## La2Ir2Zn in Immm
DFT-PBEsol results
average volume per atom: 21.3 Å³ per atom

## tetragonal CNZr$_{2}$ in P4/mmm, No. 123, periodic 1/1 multilayer
vdW-DF3-opt2 results
bulk modulus B$_{0}$: 246 GPa

## monoclinic intermetallic Ta$_{5}$VPdAu in Pm, No. 6, periodic 2/2 multilayer
DFT-r2SCAN results
formation enthalpy: -0.11 eV per atom

## Ag2BrI, sheet, two layers, turned 180°, I over Ag
r²SCAN+D3(BJ) results
adhesion energy between the two layers: 0.235 J/m2

## rhombohedral tantalum gallium carbide Ta$_{2}$GaC in R3m, No. 160
vdW-DF3-opt1 results
remark: doubtful: it includes the strain energy of another functional's geometry
formation enthalpy: -0.57 eV per atom

## hexagonal dysprosium(III) hydride in P6$_{3}$/mmc, No. 194
MACE-MPA-0 (machine-learned potential) results
average volume per atom: 9.5 Å³ per atom

## PdAl in Pnma
DFT-HSE06 results
electronic DOS in a window of about ±0.4 eV centered on the Fermi energy: 0.209 states/eV per atom

## monoclinic magnesium lead tin selenide MgPb$_{2}$SnSe$_{4}$ in C2/m, No. 12
DFT-PBEsol results
remark: doubtful: the gap is so narrow that the bands may be inverted
effective mass of electrons: 0.20 m0

## orthorhombic tantalum manganese boride TaMn$_{2}$B in Cmcm, No. 63
DFT-r2SCAN results
remark: doubtful: it includes the strain energy of another functional's geometry
formation enthalpy: -0.28 eV per atom

## tetragonal intermetallic Sr$_{2}$AlInBi$_{4}$ in P4/mmm, No. 123, periodic 1/1 multilayer
DFT-r2SCAN results
average volume per atom: 30.6 Å³ per atom

## orthorhombic zirconium titanium silicide ZrTiSi in Pma2, No. 28, periodic 2/2 multilayer
DFT-r2SCAN results
electronic DOS in a window of about ±0.4 eV centered on the Fermi energy: 0.783 states/eV per atom

## HfMn2AsP in P4/mmm, 1 + 1 superlattice
OFR2 results
remark: doubtful: it includes the strain energy of another functional's geometry
formation enthalpy: -0.52 eV per atom

## monoclinic rubidium aluminum phosphide RbAlP in C2/m, No. 12
DFT-HSE06 results
mean P–neighbor distance (3 nearest neighbors): 2.449 Å

## tetragonal intermetallic FeCo$_{2}$Ni$_{2}$ in P4/n, No. 85, periodic 2/2 multilayer
DFT-r2SCAN results
electronic DOS in a window of about ±0.4 eV centered on the Fermi energy: 0.833 states/eV per atom
spin polarization P close to the Fermi level: -67.80 %
max. atomic spin moment m$_{s}$: 2.961 μB

## tetragonal AsLaPdRhSb in P4/nmm, No. 129
DFT-r2SCAN results
electronic DOS in a window of about ±0.4 eV centered on the Fermi energy: 0.418 states/eV per atom

## Cu4Ge2TeSSe4 in Cm, 2 + 2 superlattice
PET-OMat-S (machine-learned potential) results
average volume per atom: 22.5 Å³ per atom

## trigonal MnSSe in P$\bar{3}$m1, No. 164, periodic 4/4 multilayer
mBEEF results
electronic DOS in a window of about ±0.4 eV centered on the Fermi energy: 0.219 states/eV per atom
spin polarization P close to the Fermi level: 67.64 %
max. atomic spin moment m$_{s}$: 3.366 μB

## hexagonal intermetallic Au$_{2}$InSn in P$\bar{6}$m2, No. 187, periodic 1/1 multilayer
MS0 results
formation enthalpy: -0.33 eV per atom

## hexagonal titanium tin antimonide Ti$_{4}$SnSb in P$\bar{6}$m2, No. 187, periodic 1/1 multilayer
DFT-r2SCAN results
electronic DOS in a window of about ±0.4 eV centered on the Fermi energy: 0.966 states/eV per atom

## FeCoRuGe in P3m1, 3 + 3 superlattice
DFT-r2SCAN results
average volume per atom: 12.5 Å³ per atom

## cubic intermetallic YHoGa$_{4}$ in F$\bar{4}$3m, No. 216, periodic 1/1 multilayer
DFT-PBEsol results
computed band-gap energy: 0.00 eV

## MnV2Mo in Immm
PET-OMat-S (machine-learned potential) results
Θ$_{D}$ (elastic): 428.9 K

## BiInAs2 in R3m
DFT (LDA) results
electronic DOS in a window of about ±0.4 eV centered on the Fermi energy: 0.482 states/eV per atom

## tetragonal intermetallic Nb$_{2}$AlGa in I$\bar{4}$m2, No. 119, periodic 1/1 multilayer
DFT-PBEsol results
formation enthalpy: -0.30 eV per atom

## tetragonal intermetallic TaVIr$_{2}$ in P4/mmm, No. 123, periodic 3/3 multilayer
SOGGA results
formation enthalpy: -0.52 eV per atom

## tetragonal intermetallic Cu$_{6}$InSn in P4/mmm, No. 123, periodic 1/1 multilayer
DFT-HSE06 results
average volume per atom: 14.4 Å³ per atom

## PbFCl-type FNdSe
PBEsol+U+SOC results
net spin moment: 0.98 μB per atom

## trigonal aluminum gallium nitride AlGaN$_{2}$ in P3m1, No. 156, periodic 2/2 multilayer
DFT-r2SCAN results
directionally averaged hole effective mass (harmonic mean): 0.657 m0
Hill shear modulus: 122.5 GPa
modulus of elasticity (Hill average): 306.2 GPa
Poisson's ratio from the Hill-averaged bulk and shear moduli: 0.250
theoretical Vickers hardness (H$_{v}$, empirical model): 18.49 GPa
polycrystalline longitudinal sound velocity: 8.802 km s⁻¹

## tetragonal rubidium titanium chloride Rb$_{2}$TiCl$_{5}$ in P4/mmm, No. 123
DFT-r2SCAN results
net spin moment: 0.12 μB per atom

## tetragonal intermetallic Ti$_{4}$CrMoCo$_{2}$ in P4/mmm, No. 123, periodic 1/1 multilayer
DFT-PBEsol results
D$_{calc}$: 7.023 g/cc
nearest-neighbor distance averaged over all atoms: 2.591 Å
unit-cell parameter a: 4.242 Å
c lattice constant: 6.007 Å
mean Cr–neighbor distance (8 nearest neighbors): 2.615 Å
mean Mo–neighbor distance (8 nearest neighbors): 2.615 Å

## orthorhombic strontium copper silicide SrCuSi$_{2}$ in Cmcm, No. 63
DFT-PBEsol results
formation enthalpy: -0.41 eV per atom

## rhombohedral intermetallic Sc$_{4}$AuCu$_{2}$Cd in R$\bar{3}$m, No. 166
HSE12s results
average volume per atom: 19.3 Å³ per atom